Simulation summary

Calculations on monoclinic PdAuTe4 (C2/m) with r2SCAN+rVV10 yield a Bader volume averaged over Pd sites of 18.4 Å³, a Bader volume averaged over Au sites of 22.6 Å³ and a Bader volume averaged over Te sites of 27.8 Å³.
Calculations on NaCl-type cadmium telluride with r2SCAN+rVV10 yield a Bader volume averaged over Cd sites of 19.9 Å³ and a Bader volume averaged over Te sites of 35.3 Å³.
Calculations on rhombohedral Mg3Sn4 (R-3m) with DFT (r2SCAN) yield a Bader volume averaged over Mg sites of 7.3 Å³ and a Bader volume averaged over Sn sites of 38.8 Å³.
With DFT (r2SCAN), we obtain for tetragonal CoPd4Pt5 (P4/mmm) a Bader volume averaged over Co sites of 9.7 Å³, a Bader volume averaged over Pd sites of 14.0 Å³ and a Bader volume averaged over Pt sites of 16.4 Å³.
With DFT (r2SCAN), we obtain for monoclinic Ca2Mg3Cu2Ga (Cm) a Bader volume averaged over Ca sites of 16.1 Å³, a Bader volume averaged over Mg sites of 12.9 Å³, a Bader volume averaged over Cu sites of 30.7 Å³ and a Bader volume averaged over Ga sites of 42.4 Å³.
Calculations on triclinic C9H18CoN3OS2 (P-1) with r2SCAN+rVV10 yield a Bader volume averaged over N sites of 9.0 Å³, a Bader volume averaged over H sites of 6.2 Å³, a Bader volume averaged over Co sites of 9.5 Å³, a Bader volume averaged over C sites of 7.8 Å³, a Bader volume averaged over O sites of 16.9 Å³ and a Bader volume averaged over S sites of 28.5 Å³.
With DFT (r2SCAN), we obtain for Fr2PbO3 (Cmcm) a Bader volume averaged over Fr sites of 36.9 Å³, a Bader volume averaged over Pb sites of 16.8 Å³ and a Bader volume averaged over O sites of 17.3 Å³.
Calculations on Zr2Ni2InSb (Pm) with DFT (r2SCAN) yield a Bader volume averaged over Zr sites of 15.2 Å³, a Bader volume averaged over Ni sites of 17.2 Å³, a Bader volume averaged over In sites of 23.1 Å³ and a Bader volume averaged over Sb sites of 26.3 Å³.